Simulation summary

crystal & symmetry & system & functional & remark & surface energy σ [J m⁻²] & measured \\
\hline
Ga2 Mg1 Pd4 Sc1 & R$\bar{3}$m, No. 166 & (10$\bar{1}$0)-oriented surface, 5.1 Å film & DFT-PBEsol & - & 1.38 & - \\
In1 Rh2 Y2 & Immm, No. 71 & (010)-oriented surface, 8.7 Å film & r²SCAN+D3(BJ) & - & 1.77 & - \\
Hg1 K2 Te2 & C2/m, No. 12 & (010)-oriented surface, 10.6 Å film & SG4 & doubtful: it includes the strain energy of another functional's geometry & 0.10 & - \\
Bi2 Ca1 O4 & C2/m, No. 12 & (110)-oriented surface, 13.3 Å film & DFT-r2SCAN & - & 0.65 & - \\
B1 Mo1 Ta1 & Cmcm, No. 63 & (001)-oriented surface, 7.9 Å film & SevenNet-0 (machine-learned potential) & - & 2.84 & - \\
chalcopyrite MgSnSb$_2$ & - & (110)-oriented surface, 4.6 Å film & DFT-HSE06 & - & 0.42 & - \\
Ga4AlAs5 & I-4 & (100) surface, 9.0 Å film & DFT-r2SCAN & doubtful: it includes the strain energy of another functional's geometry & 1.13 & - \\
As2 In1 K2 Li1 & Cmce, No. 64 & (010)-oriented surface, 7.8 Å film & DFT-PBEsol & - & 0.14 & - \\
C2 La3 Si2 & I4/mmm, No. 139 & (100)-oriented surface, 7.6 Å film & DFT-PBEsol & - & 1.26 & - \\
Cu1 Pd6 Zn2 & Fmmm, No. 69 & (100)-oriented surface, 6.0 Å film & DFT-HSE06 & doubtful: it includes the strain energy of another functional's geometry & 1.42 & - \\
Ga2 In3 Sb5 & I$\bar{4}$m2, No. 119 & (100)-oriented surface, 9.0 Å film & DFT-PBEsol & - & 0.47 & - \\
Ir4 Sn6 Zr1 & I$\bar{4}$2m, No. 121 & (001)-oriented surface, 4.8 Å film & DFT-PBEsol & - & 1.27 & - \\
Al1 As3 Ga1 In1 & P3m1, No. 156 & (11$\bar{2}$0)-oriented surface, 10.3 Å film & DFT-PBEsol & - & 0.64 & - \\
Ag4 In2 Zn1 & C2/m, No. 12 & (100)-oriented surface, 11.9 Å film & DFT (LDA) & doubtful: it includes the strain energy of another functional's geometry & 0.90 & - \\
In3 Sc2 Sr1 & P4/mmm, No. 123 & (101)-oriented surface, 3.5 Å film & DFT-r2SCAN & - & 1.12 & - \\
Au3 V1 & P6$_3$/mmc, No. 194 & (0001)-oriented surface, 4.6 Å film & MS-PBEl & not the ground state; doubtful: it includes the strain energy of another functional's geometry & 0.91 & - \\
BaSr2RhO5 & Immm & (010) surface, 5.9 Å film & optPBE-vdW & doubtful: it includes the strain energy of another functional's geometry & 1.45 & - \\
Ag1 Br3 & R$\bar{3}$m, No. 166 & (11$\bar{2}$0)-oriented surface, 8.4 Å film & PET-OMat-S+D3(BJ) (machine-learned potential) & - & 0.17 & - \\
Au1 Nb2 Ta3 & P4/mmm, No. 123 & (101)-oriented surface, 12.6 Å film & DFT-r2SCAN & - & 2.47 & - \\
4H-Ag & P63/mmc & (11-20) surface, 4.3 Å film & DFT (LDA) & doubtful: it includes the strain energy of another functional's geometry & 1.36 & Ag (Fm-3m): mean surface energy 1.14 J/m² (crystal-vapor) \\
Cr & Pm-3n & (111) surface, 6.8 Å film & SevenNet-l3i5 (machine-learned potential) & - & 4.31 & Cr (Im-3m): mean surface energy 2.3 J/m² (at the melting point) \\
Ca1 N2 Ta1 & R$\bar{3}$m, No. 166 & (10$\bar{1}$0)-oriented surface, 9.1 Å film & HISS+SOC & doubtful: it includes the strain energy of another functional's geometry & 2.13 & - \\
Ir1 Ru1 Si2 Sr1 & I$\bar{4}$m2, No. 119 & (100)-oriented surface, 10.4 Å film & DFT-HSE06 & doubtful: it includes the strain energy of another functional's geometry & 1.93 & - \\
As1 Cu1 Ga2 Se2 & Cmc2$_1$, No. 36 & (110)-oriented surface, 11.9 Å film & DFT-PBEsol & - & 0.38 & - \\